DFT results

Formula; Symmetry; Functional; DD-r²SCANH direct–fundamental gap difference E_g,dir − E_g [eV]
cubic Na₃SbO₃; #217; DD-r2SCANH with spin-orbit coupling; 0.04
alpha-TeO₂; #92; DD-r2SCANH with spin-orbit coupling; 0.08
monoclinic Si₂N₂IBr; #7; DD-r2SCANH with spin-orbit coupling; 0.00
orthorhombic NaSbBr₂F₂; #35; DD-r2SCANH with spin-orbit coupling; 0.53
hexagonal YAl₃C₃; #194; DD-r2SCANH with spin-orbit coupling; 1.06
trigonal Sr₃CaNb₂O₉; #165; DD-r2SCANH with spin-orbit coupling; 0.16
tetragonal BaAu₂O₄; #88; DD-r2SCANH with spin-orbit coupling; 0.00
rhombohedral KTa(BO₃)₂; #148; DD-r2SCANH with spin-orbit coupling; 0.00
tetragonal Sr₂ScO₃Cl; #129; DD-r2SCANH with spin-orbit coupling; 0.29
Ba2SeO5; I4mm; DD-r2SCANH with spin-orbit coupling; 0.00
orthorhombic Ba₂HOI; #67; DD-r2SCANH with spin-orbit coupling; 0.22
Cd2ZnTeO6; R3; DD-r2SCANH with spin-orbit coupling; 0.03
monoclinic NbMoO₅(OH); #7; DD-r2SCANH with spin-orbit coupling; 0.02
CuScS2; P3m1; DD-r2SCANH with spin-orbit coupling; 0.71
cubic GeS; #198; DD-r2SCANH with spin-orbit coupling; 0.00
tetragonal K₄TeO₅; #79; DD-r2SCANH with spin-orbit coupling; 0.06
trigonal Cd₃O(OH)₄; #164; DD-r2SCANH with spin-orbit coupling; 0.00
ZnGa₂O₄ spinel; -; DD-r2SCANH with spin-orbit coupling; 0.19
NaCaLaF6; P3; DD-r2SCANH with spin-orbit coupling; 0.00
K3InP2; Ibam; DD-r2SCANH with spin-orbit coupling; 0.02
NaLiMg2As2; P-4m2; DD-r2SCANH with spin-orbit coupling; 0.00
monoclinic NbNBr₂; #11; DD-r2SCANH with spin-orbit coupling; 0.00
cubic NaLi₂Sb; #225; DD-r2SCANH with spin-orbit coupling; 1.32
rhombohedral Ca₂PCl; #166; DD-r2SCANH; 0.37
monoclinic Cs₂SiAsP; #12; DD-r2SCANH with spin-orbit coupling; 0.36
cubic LaOF; #216; DD-r2SCANH with spin-orbit coupling; 0.00
NaSn2Cl5; I4/mcm; DD-r2SCANH with spin-orbit coupling; 0.05
tetragonal CsAuF₃; #139; DD-r2SCANH with spin-orbit coupling; 0.02
BaO; F-43m; DD-r2SCANH with spin-orbit coupling; 1.36
RaBiO2Br; I41/amd; DD-r2SCANH with spin-orbit coupling; 0.00
rhombohedral BaSrNH; #160; DD-r2SCANH with spin-orbit coupling; 0.21
orthorhombic Na₂SrSnS₄; #42; DD-r2SCANH with spin-orbit coupling; 0.20